First-principles data

At the DFT-r2SCAN level, the BaAgBi (100) surface (space group P4/nmm) (5.0 Å film) shows a mean distance to the nearest neighbour of 3.017 Å, a distance between the film's outermost nuclei of 2.514 Å and a shortest distance between two atoms of 2.933 Å.
According to r²SCAN+D3(BJ), a 2D slab of TaW2SnS8 (space group Cm) (1 layer) has a mean distance to the nearest neighbour of 2.442 Å, a height between the outermost atoms of 3.130 Å, a lattice constant a of 3.299 Å and a lattice constant b of 11.64 Å.
According to DFT-r2SCAN, cubic lutetium pyrogermanate has a mean distance to the nearest neighbour of 1.964 Å, a lattice constant a of 9.837 Å and a mean distance from Ge to its 6 nearest neighbours of 1.901 Å.
At the DFT-PBEsol level, the Ni4Au3 (100) surface (space group I4/mmm) (6.9 Å film) shows a mean distance to the nearest neighbour of 2.463 Å, a distance between the film's outermost nuclei of 5.629 Å and a shortest distance between two atoms of 2.291 Å.
According to DFT-r2SCAN, the Sc5Pt4Ga (110) surface (space group P4/mmm) (4.6 Å film) has a mean distance to the nearest neighbour of 2.670 Å, a distance between the film's outermost nuclei of 2.820 Å and a shortest distance between two atoms of 2.641 Å.
At the r²SCAN+D3(BJ) level, a sheet of Mo3Re2S10 (space group Cm) (2 layers) shows a mean distance to the nearest neighbour of 2.381 Å, a height between the outermost atoms of 9.352 Å and a mean spacing of the layers of 6.140 Å.
According to DFT-r2SCAN, the (010) surface of Ti2Mo3Si4 (space group P21/c) (13.2 Å film) has a mean distance to the nearest neighbour of 2.473 Å, a distance between the film's outermost nuclei of 11.86 Å and a shortest distance between two atoms of 2.353 Å.
According to DFT-r2SCAN, the NbMoN (100) surface (space group P4/nmm) (12.3 Å film) has a mean distance to the nearest neighbour of 2.120 Å, a distance between the film's outermost nuclei of 10.83 Å and a shortest distance between two atoms of 1.983 Å.